Formula	Symmetry	Theory	Volume [Å³/atom]
Ga2SiTe	P3m1	LDA	25
InBAs2	P-4m2	PBE+D3(BJ)	20